{"formula": "ZnPt₅Ge", "sg": "No. 123", "xc": "DFT (r2SCAN)", "K0 [GPa]": 215}
{"formula": "NiCrTi₂", "sg": "No. 225", "xc": "DFT (r2SCAN)", "ε″ (interband, 0.5 eV)": 105, "ε″ (interband, 0.75 eV)": 85, "ε″ (interband, 1 eV)": 60, "ε″ (interband, 1.25 eV)": 40, "ε″ (interband, 1.5 eV)": 37, "ε″ (interband, 2 eV)": 22}